Within HSE06-D3(BJ)//r²SCAN+rVV10 with a ωB97M-V cluster correction, the etch step (*O)HfF3 + HCl(g) → *OH + HfClF3(g) (HCl breaking the last Hf-O back bond; once the site has reacted with 2 HF; Hf in place of the reacting Si atom; the site also has a dative bond to *OH) on α-cristobalite SiO₂(101) at a single-silanol coverage of 4.9 groups/nm² (cell area 1.63 nm²) (remark: r2SCAN+rVV10 missed its lab check on barriers; a higher saddle may lie on the way; the products lie above the transition state; the reference surface relaxed to a lower form; the saddle covers only a later part of the step) is found to have an activation barrier (from the adsorbed state) of 0.70 eV, a transition-state energy (relative to the separated reactants) of 0.40 eV and an overall barrier (largest rise from any state to a later one, desorption included) of 1.67 eV.